Calculated properties

Task: estimate the DFT-r2SCAN result for the 193Ir Mössbauer spectrum of YRh<sub>2</sub>Ir [#166].
Answer: average isomer shift relative to Ir metal 0.84 mm/s